Relaxed structures from a DFT study of Cr on Si's site at the Lomer edge dislocation in Si (Fd-3m)

They can include metastable forms and reference structures, such as a clean host or a free molecule. Learned potentials proposed many of the starting structures, and made any amorphous part.

The defect in the dipole's cell (CrSi559, net moment 2 μB), relaxed in r2SCAN:
560
Lattice="19.118 -19.3038 -1.9265 19.1181 19.3038 1.9234 0 0 15.3992" pbc="T T T"
Si 19.157 -17.242 -0.002
Si 21.189 -15.866 -0.002
Si 17.329 -15.845 -0.002
Si 15.881 -11.681 -0.001
Si 19.617 -11.742 -0.002
Si 23.463 -11.733 -0.002
Si 12.093 -11.6 -0.001
Si 25.446 -10.371 -0.002
Si 14.018 -10.323 -0.001
Si 17.773 -10.32 -0.001
Si 21.544 -10.348 -0.002
Si 8.274 -6.466 -0.001
Si 12.116 -6.468 -0.001
Si 15.821 -6.318 -0.001
Si 19.534 -6.191 -0.002
Si 23.402 -6.164 -0.002
Si 27.357 -6.037 -0.003
Si 31.28 -6.038 -0.003
Si 10.196 -5.234 -0.001
Si 6.493 -5.016 0
Si 13.9 -5.021 -0.001
Si 17.577 -4.822 -0.001
Si 21.402 -4.803 -0.001
Si 25.298 -4.738 -0.002
Si 33.34 -4.742 -0.004
Si 29.319 -4.574 -0.003
Si 9.008 -1.237 -0.001
Si 11.392 -1.24 0
Si 5.41 -0.76 0
Si 14.993 -0.761 0
Si 1.536 -0.704 0.001
Si 18.877 -0.703 0.003
Si 35.902 -0.664 -0.002
Si 22.772 -0.646 0.013
Si 31.979 -0.561 -0.01
Si 26.736 -0.519 -0.001
Si 18.842 -18.591 1.923
Si 17.552 -14.489 1.92
Si 21.38 -14.495 1.922
Si 19.511 -13.111 1.921
Si 23.386 -13.137 1.922
Si 15.799 -12.995 1.921
Si 10.192 -9.009 1.921
Si 14.032 -9.029 1.919
Si 17.778 -8.983 1.923
Si 21.548 -8.955 1.922
Si 25.449 -8.935 1.922
Si 29.315 -8.929 1.922
Si 8.263 -7.741 1.924
Si 12.123 -7.745 1.922
Si 15.879 -7.636 1.922
Si 19.625 -7.561 1.923
Si 23.47 -7.569 1.922
Si 27.378 -7.485 1.922
Si 10.198 -3.988 1.924
Si 6.587 -3.714 1.924
Si 13.811 -3.718 1.923
Si 17.396 -3.461 1.923
Si 21.231 -3.429 1.923
Si 25.184 -3.337 1.922
Si 33.468 -3.346 1.923
Si 29.33 -3.114 1.922
Si 8.511 -2.471 1.924
Si 11.888 -2.475 1.924
Si 4.988 -2.094 1.925
Si 15.411 -2.097 1.923
Si 19.21 -2.055 1.923
Si 23.081 -2.019 1.923
Si 35.569 -2.018 1.922
Si 27.086 -1.893 1.922
Si 31.577 -1.898 1.922
Si 7.936 1.899 1.924
Si 12.466 1.897 1.924
Cr 26.969 1.936 1.923
Si 3.92 2.027 1.924
Si 16.491 2.026 1.924
Si 20.397 2.07 1.924
Si 34.431 2.107 1.921
Si 24.258 2.159 1.923
Si 30.847 2.515 1.923
Si 10.199 3.112 1.924
Si 6.034 3.345 1.924
Si 14.367 3.343 1.924
Si 18.342 3.442 1.924
Si 22.215 3.498 1.924
Si 28.78 3.578 1.923
Si 32.811 3.727 1.922
Si 25.797 3.949 1.922
Si 8.256 7.483 1.924
Si 12.134 7.482 1.924
Si 16.042 7.57 1.924
Si 19.884 7.57 1.924
Si 23.607 7.645 1.923
Si 27.373 7.748 1.923
Si 10.195 8.925 1.924
Si 14.06 8.933 1.924
Si 17.957 8.96 1.924
Si 21.719 9.002 1.923
Si 25.458 9.02 1.923
Si 29.305 9.009 1.922
Si 23.682 13.002 1.923
Si 16.114 13.137 1.924
Si 19.976 13.117 1.923
Si 18.112 14.503 1.923
Si 21.929 14.494 1.923
Si 29.198 5.069 3.724
Si 19.191 -17.246 3.848
Si 21.209 -15.865 3.847
Si 17.379 -15.843 3.847
Si 15.878 -11.683 3.844
Si 19.615 -11.742 3.845
Si 23.463 -11.733 3.846
Si 12.072 -11.624 3.803
Si 25.446 -10.371 3.847
Si 14.002 -10.341 3.825
Si 17.77 -10.321 3.846
Si 21.543 -10.348 3.846
Si 8.275 -6.467 3.849
Si 12.116 -6.47 3.847
Si 15.821 -6.318 3.846
Si 19.534 -6.192 3.847
Si 23.402 -6.164 3.846
Si 27.357 -6.037 3.848
Si 31.279 -6.038 3.848
Si 10.197 -5.234 3.849
Si 6.494 -5.016 3.849
Si 13.9 -5.021 3.847
Si 17.577 -4.822 3.847
Si 21.402 -4.803 3.847
Si 25.298 -4.738 3.846
Si 33.34 -4.742 3.849
Si 29.319 -4.574 3.848
Si 9.009 -1.237 3.849
Si 11.393 -1.24 3.849
Si 5.41 -0.76 3.849
Si 14.994 -0.761 3.847
Si 1.536 -0.704 3.848
Si 18.876 -0.704 3.845
Si 35.902 -0.663 3.846
Si 22.772 -0.646 3.833
Si 26.736 -0.519 3.846
Si 7.546 0.548 3.849
Si 12.855 0.546 3.849
Si 3.6 0.672 3.849
Si 16.806 0.67 3.848
Si 20.695 0.715 3.846
Si 24.6 0.786 3.849
Si 34.089 0.761 3.849
Si 10.196 4.573 3.849
Si 6.164 4.742 3.849
Si 14.227 4.74 3.849
Si 18.124 4.809 3.848
Si 32.986 5.022 3.841
Si 8.23 6.035 3.848
Si 12.16 6.034 3.848
Si 16.118 6.167 3.848
Si 19.983 6.2 3.846
Si 31.122 6.364 3.799
Si 25.456 10.302 3.849
Si 14.061 10.369 3.849
Si 17.958 10.35 3.849
Si 16.039 11.735 3.849
Si 23.614 11.691 3.849
Si 12.134 11.819 3.849
Si 19.877 11.751 3.849
Si 22.119 15.85 3.849
Si 18.292 15.872 3.849
Si 20.308 17.255 3.848
Si 10.197 -10.282 3.852
Si 31.979 -0.561 3.855
Si 30.556 1.241 3.854
Si 28.211 1.272 3.87
Si 21.944 4.83 3.857
Si 25.588 5.106 3.9
Si 23.655 6.361 3.868
Si 27.411 6.489 3.86
Si 21.722 10.334 3.85
Si 18.845 -18.589 5.773
Si 17.571 -14.485 5.772
Si 21.389 -14.494 5.772
Si 19.524 -13.107 5.772
Si 23.392 -13.135 5.772
Si 15.82 -12.99 5.774
Si 10.199 -9.004 5.776
Si 14.026 -9.04 5.754
Si 17.777 -8.984 5.771
Si 21.548 -8.956 5.771
Si 25.448 -8.935 5.772
Si 29.314 -8.929 5.772
Si 8.266 -7.741 5.774
Si 12.128 -7.742 5.774
Si 15.873 -7.644 5.764
Si 19.624 -7.561 5.771
Si 23.468 -7.57 5.77
Si 27.377 -7.486 5.772
Si 10.198 -3.989 5.774
Si 6.587 -3.714 5.774
Si 13.811 -3.718 5.771
Si 17.394 -3.464 5.772
Si 21.232 -3.423 5.766
Si 25.177 -3.337 5.769
Si 33.467 -3.346 5.776
Si 29.323 -3.114 5.774
Si 8.511 -2.472 5.773
Si 11.888 -2.475 5.774
Si 4.988 -2.093 5.774
Si 15.41 -2.096 5.772
Si 19.206 -2.054 5.771
Si 23.08 -2.006 5.765
Si 35.566 -2.015 5.772
Si 27.076 -1.891 5.778
Si 31.572 -1.902 5.778
Si 7.939 1.898 5.774
Si 12.456 1.896 5.773
Si 3.934 2.025 5.774
Si 16.462 2.022 5.772
Si 20.322 2.054 5.772
Si 24.124 2.109 5.774
Si 34.511 2.1 5.771
Si 27.622 2.459 5.788
Si 30.996 2.491 5.777
Si 10.197 3.111 5.773
Si 6.041 3.345 5.774
Si 14.352 3.342 5.773
Si 18.303 3.438 5.772
Si 22.129 3.462 5.775
Si 25.715 3.732 5.774
Si 32.919 3.728 5.773
Si 29.293 3.994 5.754
Si 8.256 7.483 5.773
Si 12.134 7.482 5.773
Si 16.042 7.57 5.774
Si 19.885 7.567 5.774
Si 23.602 7.656 5.793
Si 27.389 7.763 5.78
Si 10.195 8.924 5.773
Si 14.06 8.933 5.773
Si 17.959 8.958 5.773
Si 21.714 9.008 5.781
Si 25.46 9.019 5.774
Si 23.683 13.003 5.774
Si 16.114 13.137 5.775
Si 19.976 13.117 5.775
Si 18.112 14.503 5.774
Si 21.929 14.494 5.774
Si 19.193 -17.246 7.698
Si 21.211 -15.864 7.698
Si 17.383 -15.84 7.698
Si 15.889 -11.677 7.699
Si 19.623 -11.739 7.698
Si 23.466 -11.732 7.697
Si 12.116 -11.564 7.699
Si 25.447 -10.37 7.697
Si 10.195 -10.286 7.699
Si 14.038 -10.3 7.699
Si 17.779 -10.316 7.699
Si 21.547 -10.345 7.697
Si 8.277 -6.466 7.699
Si 12.122 -6.467 7.698
Si 15.813 -6.332 7.697
Si 19.534 -6.191 7.695
Si 23.399 -6.165 7.695
Si 27.354 -6.039 7.698
Si 31.278 -6.039 7.697
Si 10.199 -5.234 7.698
Si 6.495 -5.015 7.699
Si 13.903 -5.019 7.698
Si 17.57 -4.83 7.696
Si 21.401 -4.799 7.693
Si 25.294 -4.74 7.695
Si 33.34 -4.743 7.699
Si 29.316 -4.577 7.698
Si 9.007 -1.239 7.698
Si 11.39 -1.242 7.699
Si 5.411 -0.76 7.699
Si 14.984 -0.764 7.697
Si 1.537 -0.704 7.699
Si 18.855 -0.711 7.697
Si 22.733 -0.663 7.697
Si 35.9 -0.663 7.697
Si 26.671 -0.547 7.703
Si 31.959 -0.542 7.697
Si 7.547 0.548 7.699
Si 12.848 0.546 7.698
Si 3.602 0.672 7.699
Si 16.792 0.668 7.698
Si 20.665 0.71 7.697
Si 24.541 0.769 7.699
Si 34.092 0.769 7.697
Si 28.122 1.24 7.712
Si 30.501 1.248 7.697
Si 10.196 4.572 7.698
Si 6.167 4.742 7.698
Si 14.224 4.74 7.698
Si 18.119 4.808 7.698
Si 21.934 4.82 7.699
Si 25.61 5.034 7.698
Si 33.011 5.027 7.697
Si 29.302 5.228 7.691
Si 8.232 6.035 7.699
Si 12.16 6.034 7.698
Si 16.116 6.167 7.698
Si 19.981 6.198 7.698
Si 23.681 6.319 7.699
Si 27.394 6.48 7.699
Si 31.219 6.466 7.692
Si 17.959 10.349 7.699
Si 21.72 10.337 7.705
Si 25.46 10.303 7.699
Si 14.061 10.368 7.699
Si 16.04 11.734 7.699
Si 23.616 11.69 7.698
Si 12.134 11.818 7.699
Si 19.875 11.753 7.702
Si 18.29 15.875 7.698
Si 22.118 15.851 7.698
Si 20.307 17.257 7.697
Si 18.845 -18.589 9.623
Si 17.571 -14.485 9.624
Si 21.389 -14.494 9.623
Si 19.524 -13.106 9.623
Si 23.392 -13.135 9.622
Si 15.82 -12.99 9.623
Si 10.2 -9.003 9.621
Si 14.027 -9.039 9.642
Si 17.78 -8.981 9.625
Si 21.548 -8.954 9.623
Si 25.448 -8.935 9.623
Si 29.314 -8.93 9.622
Si 8.266 -7.74 9.624
Si 12.129 -7.74 9.623
Si 15.875 -7.642 9.633
Si 19.627 -7.556 9.624
Si 23.469 -7.567 9.623
Si 27.377 -7.486 9.622
Si 10.197 -3.989 9.624
Si 6.586 -3.715 9.624
Si 13.809 -3.72 9.624
Si 17.389 -3.467 9.621
Si 21.222 -3.433 9.622
Si 25.167 -3.346 9.622
Si 33.463 -3.341 9.622
Si 29.318 -3.115 9.622
Si 8.51 -2.473 9.623
Si 11.887 -2.475 9.624
Si 4.987 -2.093 9.624
Si 15.406 -2.097 9.623
Si 19.199 -2.058 9.622
Si 23.064 -2.018 9.622
Si 35.567 -2.016 9.622
Si 27.063 -1.905 9.622
Si 31.568 -1.893 9.622
Si 7.939 1.898 9.624
Si 12.454 1.896 9.623
Si 3.935 2.025 9.624
Si 16.457 2.022 9.623
Si 20.314 2.054 9.623
Si 24.111 2.105 9.623
Si 34.515 2.103 9.621
Si 27.616 2.478 9.622
Si 30.997 2.479 9.622
Si 10.196 3.111 9.624
Si 6.042 3.345 9.624
Si 14.349 3.342 9.624
Si 18.297 3.438 9.623
Si 22.122 3.462 9.623
Si 25.702 3.733 9.622
Si 32.918 3.726 9.622
Si 29.304 3.989 9.622
Si 8.257 7.483 9.624
Si 12.134 7.481 9.624
Si 16.042 7.569 9.624
Si 19.884 7.566 9.623
Si 23.614 7.632 9.623
Si 27.382 7.754 9.622
Si 10.196 8.924 9.624
Si 14.061 8.932 9.624
Si 17.959 8.957 9.624
Si 21.724 8.993 9.623
Si 25.459 9.017 9.623
Si 23.684 13.004 9.622
Si 16.114 13.136 9.625
Si 19.973 13.122 9.623
Si 18.109 14.506 9.623
Si 21.929 14.495 9.623
Si 19.191 -17.246 11.548
Si 21.209 -15.865 11.548
Si 17.379 -15.842 11.548
Si 19.616 -11.741 11.549
Si 23.462 -11.733 11.548
Si 25.445 -10.37 11.548
Si 10.197 -10.281 11.545
Si 17.77 -10.319 11.549
Si 21.543 -10.347 11.548
Si 8.275 -6.466 11.549
Si 23.4 -6.165 11.549
Si 27.354 -6.038 11.547
Si 31.279 -6.038 11.547
Si 10.197 -5.234 11.549
Si 6.493 -5.016 11.549
Si 25.295 -4.74 11.549
Si 33.34 -4.743 11.545
Si 29.316 -4.576 11.546
Si 9.007 -1.239 11.548
Si 11.389 -1.241 11.549
Si 5.411 -0.76 11.549
Si 14.984 -0.764 11.548
Si 1.538 -0.704 11.549
Si 18.855 -0.712 11.548
Si 22.733 -0.663 11.549
Si 35.9 -0.663 11.546
Si 26.671 -0.547 11.542
Si 31.959 -0.542 11.547
Si 7.547 0.548 11.549
Si 12.848 0.546 11.549
Si 3.602 0.672 11.549
Si 16.792 0.669 11.548
Si 20.665 0.709 11.547
Si 24.541 0.769 11.546
Si 34.092 0.769 11.546
Si 28.122 1.24 11.532
Si 30.501 1.248 11.548
Si 10.196 4.572 11.549
Si 6.167 4.742 11.549
Si 14.224 4.74 11.549
Si 18.119 4.808 11.549
Si 21.934 4.82 11.547
Si 25.61 5.034 11.546
Si 33.011 5.027 11.547
Si 8.232 6.035 11.549
Si 12.159 6.034 11.549
Si 16.116 6.167 11.549
Si 19.982 6.198 11.548
Si 23.681 6.319 11.546
Si 27.394 6.48 11.546
Si 17.959 10.348 11.548
Si 21.72 10.338 11.541
Si 25.46 10.303 11.547
Si 14.061 10.368 11.549
Si 16.04 11.732 11.549
Si 23.616 11.691 11.547
Si 12.133 11.817 11.549
Si 19.875 11.753 11.545
Si 18.29 15.874 11.549
Si 22.118 15.851 11.548
Si 20.307 17.256 11.548
Si 15.878 -11.682 11.552
Si 12.072 -11.624 11.594
Si 14.002 -10.34 11.571
Si 12.117 -6.469 11.55
Si 15.822 -6.316 11.552
Si 19.535 -6.188 11.551
Si 13.9 -5.02 11.55
Si 17.577 -4.82 11.55
Si 21.402 -4.798 11.552
Si 29.302 5.229 11.553
Si 31.219 6.466 11.552
Si 18.842 -18.591 13.473
Si 17.552 -14.488 13.475
Si 21.38 -14.495 13.473
Si 19.512 -13.11 13.474
Si 23.386 -13.136 13.473
Si 15.799 -12.995 13.476
Si 10.192 -9.009 13.476
Si 14.033 -9.028 13.478
Si 17.778 -8.983 13.474
Si 21.548 -8.955 13.473
Si 25.449 -8.935 13.472
Si 29.314 -8.929 13.472
Si 8.263 -7.741 13.474
Si 12.123 -7.745 13.475
Si 15.879 -7.636 13.475
Si 19.625 -7.56 13.473
Si 23.469 -7.569 13.473
Si 27.377 -7.485 13.472
Si 10.197 -3.988 13.474
Si 6.586 -3.714 13.474
Si 13.81 -3.717 13.475
Si 17.396 -3.459 13.475
Si 21.232 -3.422 13.479
Si 25.177 -3.337 13.475
Si 33.467 -3.346 13.469
Si 29.323 -3.114 13.47
Si 8.51 -2.471 13.474
Si 11.887 -2.474 13.474
Si 4.987 -2.093 13.474
Si 15.41 -2.096 13.474
Si 19.208 -2.051 13.476
Si 23.08 -2.005 13.48
Si 35.567 -2.016 13.472
Si 27.076 -1.892 13.466
Si 31.572 -1.902 13.466
Si 7.939 1.898 13.474
Si 12.456 1.896 13.474
Si 3.933 2.025 13.474
Si 16.462 2.022 13.474
Si 20.322 2.054 13.474
Si 24.124 2.109 13.471
Si 34.511 2.1 13.471
Si 27.622 2.459 13.456
Si 30.996 2.49 13.468
Si 10.197 3.111 13.474
Si 6.041 3.345 13.474
Si 14.352 3.342 13.474
Si 18.303 3.438 13.474
Si 22.129 3.462 13.472
Si 25.715 3.732 13.471
Si 32.919 3.728 13.471
Si 29.293 3.994 13.491
Si 8.256 7.483 13.474
Si 12.134 7.481 13.474
Si 16.042 7.569 13.474
Si 19.885 7.567 13.472
Si 23.602 7.656 13.453
Si 27.39 7.763 13.464
Si 10.195 8.924 13.474
Si 14.061 8.932 13.474
Si 17.959 8.957 13.474
Si 21.714 9.008 13.464
Si 25.461 9.019 13.471
Si 23.682 13.003 13.472
Si 16.114 13.136 13.472
Si 19.976 13.117 13.472
Si 18.111 14.503 13.473
Si 21.928 14.495 13.473
Si 25.588 5.106 15.344
Si 7.546 0.548 15.399
Si 12.854 0.546 15.399
Si 3.6 0.671 15.399
Si 16.806 0.67 15.399
Si 20.696 0.716 15.4
Si 24.601 0.786 15.397
Si 34.089 0.761 15.394
Si 30.555 1.241 15.391
Si 28.21 1.272 15.374
Si 10.196 4.573 15.399
Si 6.164 4.742 15.399
Si 14.227 4.74 15.399
Si 18.124 4.809 15.399
Si 21.943 4.829 15.389
Si 32.986 5.022 15.403
Si 8.23 6.035 15.399
Si 12.16 6.033 15.399
Si 16.118 6.167 15.399
Si 19.983 6.2 15.401
Si 23.654 6.36 15.377
Si 31.122 6.364 15.444
Si 27.412 6.489 15.384
Si 17.958 10.35 15.398
Si 21.722 10.334 15.395
Si 25.456 10.302 15.397
Si 14.061 10.368 15.398
Si 16.04 11.735 15.398
Si 23.614 11.691 15.396
Si 12.134 11.818 15.398
Si 19.877 11.751 15.397
Si 18.29 15.873 15.398
Si 22.117 15.851 15.398
Si 20.307 17.256 15.398
Si 29.198 5.068 15.52
